First-principles data

InLaGa [P-62m]; r²SCAN; density of states within about 0.4 eV of the Fermi energy 0.525 states/eV per atom
HfZrIr6 [P4/mmm], tungsten-for-zirconium substitution (W_Zr), 1-in-4 replacement; r2SCAN+SOC; density of states within about 0.4 eV of the Fermi energy 0.601 states/eV per atom
Sc3CoAg2 [Cmmm], neutral silver vacancy (V_Ag) (next to 6 Ag and 8 Sc), 36-atom simulation cell; r2SCAN+rVV10; density of states within about 0.4 eV of the Fermi energy 0.737 states/eV per atom
HfZr4TiN6 [P3m1]; optB88-vdW; density of states within about 0.4 eV of the Fermi energy 0.356 states/eV per atom